Simulation summary

compound  space group  case  functional  remark  result
CdSiSb2  P4/mmm, No. 123  with the lattice vectors of ZnSiSb2  PBEsol  -  mean nearest-neighbour distance 2.969 Å; avg. NN distance at the Cd site (14 neighbors) 3.251 Å
Li2PbPSb  P4mm, No. 99  with the lattice vectors of Li2PbPAs  PBEsol  -  mean nearest-neighbour distance 2.605 Å; avg. NN distance at the Sb site (5 neighbors) 2.733 Å
Cr2S3  R-3  +2.4% uniaxial strain along [0001], other dimensions held  LDA  -  mean nearest-neighbour distance 2.317 Å; smallest first-neighbour distance of chromium 2.314 Å; first-shell Cr bond distance (max.) 2.340 Å
SnAl2SiO6  R3, No. 146  with the lattice vectors of SnAl2GeO6  PBEsol  -  mean nearest-neighbour distance 1.897 Å; avg. NN distance at the Si site (6 neighbors) 1.842 Å
high-temperature clinoenstatite (MgSiO3)  C2/c  +1% biaxial strain in the (010) plane, other dimensions held  PBE  -  mean nearest-neighbour distance 1.720 Å; smallest first-neighbour distance of oxygen 1.609 Å; first-shell O bond distance (max.) 1.695 Å
Li2AuSb  F-43m, No. 216  with the lattice vectors of Li2AgSb  r²SCAN  -  mean nearest-neighbour distance 2.858 Å; avg. NN distance at the Au site (8 neighbors) 2.858 Å
ZrCd2  P6_3/mmc, No. 194  with the lattice vectors of TiCd2  PBEsol  -  mean nearest-neighbour distance 2.855 Å; avg. NN distance at the Zr site (16 neighbors) 3.245 Å
W3CrO12  Pmmm, No. 47  with the lattice vectors of W3MoO12  PBE  doubtful  mean nearest-neighbour distance 1.900 Å; avg. NN distance at the Cr site (6 neighbors) 1.872 Å
HfZrSnS6  -  nanosheet, both in-plane lattice constants changed by +1.2%  PBE  -  mean nearest-neighbour distance 2.577 Å; height difference Δz between the highest and lowest atoms 2.882 Å; smallest first-neighbour distance of hafnium 2.570 Å; first-shell Hf bond distance (max.) 2.570 Å
Sr3PbO  Pm-3m, No. 221  with the lattice vectors of Ba3PbO  PBEsol  -  mean nearest-neighbour distance 2.938 Å; avg. NN distance at the Sr site (2 neighbors) 2.714 Å
layered LiTiO2  R-3m, No. 166  with the lattice vectors of LiMoO2  PBEsol  -  mean nearest-neighbour distance 2.050 Å; avg. NN distance at the Ti site (6 neighbors) 2.023 Å
Mg2CrO4  I4/mmm, No. 139  with the lattice vectors of Cd2CrO4  PBE  -  mean nearest-neighbour distance 1.967 Å; Mg-site bond distance averaged over the first neighbor shell 2.064 Å
Ga6P5As  P3m1  +2% biaxial strain in the (0001) plane, other dimensions held  PBE  -  mean nearest-neighbour distance 2.417 Å; smallest first-neighbour distance of arsenic 2.467 Å; first-shell As bond distance (max.) 2.504 Å
Sr2ZrTiO6  Fm-3m, No. 225  with the lattice vectors of Ba2ZrTiO6  PBEsol  -  mean nearest-neighbour distance 2.170 Å; avg. NN distance at the Sr site (12 neighbors) 2.881 Å
CrTiCN  Cm, No. 8  +3% biaxial strain in (001), no Poisson relaxation  PBEsol  -  mean nearest-neighbour distance 2.096 Å; smallest first-neighbour distance of chromium 2.068 Å; first-shell Cr bond distance (max.) 2.147 Å
HgSe2  Pa-3, No. 205  with the lattice vectors of ZnSe2  PBE  -  mean nearest-neighbour distance 2.449 Å; avg. NN distance at the Hg site (6 neighbors) 2.683 Å
Ag2CoBi  Fm-3m, No. 225  with the lattice vectors of Ag2CoSn  PBE  -  mean nearest-neighbour distance 2.846 Å; avg. NN distance at the Bi site (8 neighbors) 2.846 Å
PtPdGe2  P21/m  +3% uniaxial strain along [010], other dimensions held  PBEsol  -  mean nearest-neighbour distance 2.495 Å; smallest first-neighbour distance of palladium 2.492 Å; first-shell Pd bond distance (max.) 2.992 Å
InGaAsSb  R3m, No. 160  +2% [0001] uniaxial strain, lateral dimensions fixed  PBEsol  -  mean nearest-neighbour distance 2.630 Å; smallest first-neighbour distance of indium 2.658 Å; first-shell In bond distance (max.) 2.758 Å
SnO2  -  nanosheet  PBE  -  mean nearest-neighbour distance 2.123 Å; height difference Δz between the highest and lowest atoms 2.027 Å; unit-cell parameter a 3.232 Å; avg. NN distance at the O site (3 neighbors) 2.123 Å
TiWVC2  R3m  +3.6% biaxial strain in the (0001) plane, other dimensions held  r²SCAN  -  mean nearest-neighbour distance 2.126 Å; smallest first-neighbour distance of tungsten 2.100 Å; first-shell W bond distance (max.) 2.100 Å
CuBi2S4  -  sheet, on the lattice of MnBi2S4  PBEsol  -  mean nearest-neighbour distance 2.624 Å; height difference Δz between the highest and lowest atoms 8.997 Å; avg. NN distance at the Cu site (6 neighbors) 2.524 Å
NiPS3  -  nanosheet  PBEsol  not the ground state  mean nearest-neighbour distance 2.117 Å; height difference Δz between the highest and lowest atoms 2.986 Å; unit-cell parameter a 5.729 Å; avg. NN distance at the Ni site (6 neighbors) 2.387 Å
Sb3AgSn  Cm, No. 8  with the lattice vectors of In3AgSn  PBEsol  -  mean nearest-neighbour distance 3.002 Å; avg. NN distance at the Sb site (12 neighbors) 3.292 Å
NbWMo2S8  Pmm2, No. 25  strained +3% in shear between [100] and [001]  r2SCAN+D3(BJ)  -  mean nearest-neighbour distance 2.402 Å; smallest first-neighbour distance of tungsten 2.400 Å; first-shell W bond distance (max.) 2.423 Å
HfMoN2  P4/mmm, No. 123  with the lattice vectors of HfZrN2  PBE  -  mean nearest-neighbour distance 2.281 Å; avg. NN distance at the Mo site (6 neighbors) 2.283 Å
PdTaNbTe6  -  nanosheet  PBE  -  mean nearest-neighbour distance 2.735 Å; height difference Δz between the highest and lowest atoms 4.284 Å; unit-cell parameter a 3.594 Å; cell parameter along the b axis 20.23 Å; avg. NN distance at the Te site (3 neighbors) 2.811 Å
MnCoFe2  C2/m, No. 12  strained +1.12% in shear between [100] and [010]  PBEsol  doubtful  mean nearest-neighbour distance 2.430 Å; smallest first-neighbour distance of cobalt 2.430 Å; first-shell Co bond distance (max.) 2.459 Å
Ge3Si3N8  P-6, No. 174  -3% [11-20] uniaxial strain, lateral dimensions fixed  PBEsol  -  mean nearest-neighbour distance 1.750 Å; smallest first-neighbour distance of nitrogen 1.715 Å; first-shell N bond distance (max.) 1.841 Å
D022 TaAl3  I4/mmm, No. 139  +2% [001] uniaxial strain, lateral dimensions fixed  PBE  -  mean nearest-neighbour distance 2.730 Å; smallest first-neighbour distance of aluminum 2.730 Å; first-shell Al bond distance (max.) 2.917 Å
Ga3AlAs2Bi2  P3m1, No. 156  with the lattice vectors of Ga3AlAs2Sb2  PBE  -  mean nearest-neighbour distance 2.530 Å; avg. NN distance at the Bi site (4 neighbors) 2.679 Å
cementite-type Co3C  -  -3.6% [100] uniaxial strain, lateral dimensions fixed  PBEsol  -  mean nearest-neighbour distance 1.898 Å; smallest first-neighbour distance of carbon 1.875 Å; first-shell C bond distance (max.) 1.944 Å